Computed values

LiUFe4P4 (Cmmm) by SevenNet-0 (machine-learned potential) => isotropic aggregate V_S 2.601 km s⁻¹, Debye temperature from elastic constants 369.0 K
monoclinic CrRbCl3 (C2/c, #15) by PBEsol+DMFT (remark: not the ground state) => largest long-lived d-shell local moment in the paramagnetic state 3.949 μ_B, maximum short-time (τ = 0) d-shell moment 4.000 μ_B
SrLa7 (Immm), (100) surface, 5.5 Å film by r²SCAN => E_vac − E_F 2.71 eV
orthorhombic BiIrS (Pca2_1, #29), Pb on the Bi site (Pb_Bi), substitution level 1/8 by optB88-vdW => ΔE_sub 0.57 eV
(110) tetragonal RhIr4Mo5 surface (P4/mmm, #123), 7.7 Å slab by HSE06 => calculated band gap 0.00 eV
(10-11) rhombohedral Co4Rh surface (R-3m, #166), 4.4 Å slab by optB88-vdW => density of states N(E) averaged over approximately E_F ± 0.2 eV 1.390 states/eV per atom, degree of spin polarisation around E_F -51.69 %, maximum local spin moment 1.919 μ_B
MoNiGe (Pnma) by PET-OMat-S (machine-learned potential) => Debye temperature from elastic constants 393.4 K
tiemannite (HgSe), Ni on the Hg site (Ni_Hg), substitution level 1/16 by r²SCAN => ΔE_sub 0.51 eV
(010) triclinic Ti2V2O7 surface (P-1, #2), 10.0 Å slab by HSE06 => E_vac − E_VBM 6.90 eV
Nb2V2S5Te3 (Pm) by PBEsol+DMFT => largest long-lived d-shell local moment in the paramagnetic state 0.886 μ_B, maximum short-time (τ = 0) d-shell moment 1.974 μ_B, m*/m_band 1.550
Zn2Cl3Br (Pmm2), Cd substituting for Zn (next to 2 Br and 2 Cl), 1 in 8 by rVV10 => ΔE_sub 0.32 eV
orthorhombic AuRb4Br3 (Cmmm, #65) by HSE06 => unit cell dimension a 9.941 Å, lattice parameter b 14.04 Å, c 4.953 Å
(110) tetragonal Co3WTi4 surface (P4/mmm, #123), 10.7 Å slab by HSE06 (remark: doubtful: it includes the strain energy of another functional's geometry) => specific surface energy 2.18 J/m2
Ba2Pd4InSn3 (P-4m2), neutral Pd vacancy (site 2 of 3), 30-atom cell, from the pure elements by MACE-MPA-0 (machine-learned potential) => E_form 1.18 eV
monoclinic RuBaO4F (C2/m, #12) by PBEsol => unit cell dimension a 10.46 Å, lattice parameter b 8.277 Å, c 7.342 Å
(001) cubic AuBa2 surface (Fd-3m, #227), 9.9 Å slab by r2SCAN+SOC (remark: doubtful: it includes the strain energy of another functional's geometry) => specific surface energy 0.36 J/m2
orthorhombic Mg2Pb8TeS5Se4 (Amm2, #38) by HSE06 => formation energy per atom -0.66 eV atom⁻¹
Zr5In (Cmmm), (010) surface, 6.8 Å film by r2SCAN+D3(BJ) => E_vac − E_F 3.84 eV
(110) orthorhombic AlY3N surface (Cmcm, #63), 10.2 Å slab by r²SCAN => mean nearest-neighbour (NN) spacing 2.470 Å, slab thickness between the outermost nuclei 9.212 Å, smallest interatomic separation 2.195 Å
L10 IrV (P4/mmm, #123), As on the vanadium site (As_V), substitution level 1/16 by PBEsol => density of states N(E) averaged over approximately E_F ± 0.4 eV 0.981 states/eV per atom
Sc2ZnN (Cmcm), (001) surface, 8.8 Å film by optB88-vdW (remark: doubtful: it includes the strain energy of another functional's geometry) => specific surface energy 1.66 J/m2
tetragonal AlCuMg2Se4 (I-42m, #121) by GW (G0W0@r2SCAN) => calculated largest spacing between adjacent energy levels near the Fermi level 2.410 eV, calculated highest occupied to lowest unoccupied eigenvalue gap 2.410 eV
(110) tetragonal Zn4Pt5Zr surface (P4/mmm, #123), 4.1 Å slab by LDA => E_vac − E_F 4.57 eV
(001) orthorhombic Ca2BN2Cl surface (Pnma, #62), 9.0 Å slab by PET-OMat-S (machine-learned potential) => specific surface energy 1.51 J/m2